{"compound": "Li3Pd2Be13 intermetallic", "space_group": "No. 187", "method": "r2SCAN meta-GGA", "shear modulus G [GPa]": 81, "Young's modulus E [GPa]": 194}
{"compound": "Nb19Ge5", "space_group": "P-3", "system": "(01-11) surface", "method": "r2SCAN meta-GGA", "γ_surf [J m⁻²]": 2.23}
{"compound": "WCl3 (tungsten(III) chloride)", "space_group": "No. 189", "method": "HSE06+D3", "net magnetic moment μ [μ_B/atom]": 0.00}
{"compound": "Mg3Ga3N5 (magnesium gallium nitride)", "space_group": "No. 14", "method": "r2SCAN meta-GGA", "phonon-screened binding energy Eb of the lowest-energy exciton [eV]": 0.0194, "radius of the lowest excitonic state with phonon screening [Å]": 31.2, "proportion of the lowest exciton's binding energy removed by lattice screening, whether it is direct or indirect [%]": 74, "upper phonon energy cutoff capturing nine-tenths of the lattice contribution to screening [meV]": 96}